First-principles data

Calculations on a nearest-neighbor S(Ge)–Al(Ge) pair in diamond-cubic Ge (at the measured lattice, charge 0, spin 1/2, about C3v symmetry, nucleus: Ge with 4 Ge at 2.45 Å, 3.92 Å from the atom with the most spin, mean of 6 alike) with r2SCAN on HSE06 geometries (remark: the cell is far too small for this state; sensitive to the k-mesh; rough, as it's sensitive to the k-mesh; the isotropic part lacks core polarization) yield a ⁷³Ge Fermi contact hyperfine interaction of -19.1 MHz and an anisotropic ⁷³Ge hyperfine coupling constant b (A∥ = a + 2b) of -0.56 MHz. Calculations on Fe on Si's site in zinc-blende SiGe (F-43m) (an ordered alloy, charge -1, spin 5/2, about Td symmetry, nucleus: Ge with 3 Si at 2.39 Å and 1 Fe at 2.43 Å, 2.43 Å from the atom with the most spin, mean of 4 alike) with r2SCAN on HSE06 geometries (remark: the ground state is unsure; the isotropic part lacks core polarization) yield a ⁷³Ge Fermi contact hyperfine interaction of -5.77 MHz and an anisotropic ⁷³Ge hyperfine coupling constant b (A∥ = a + 2b) of -0.97 MHz.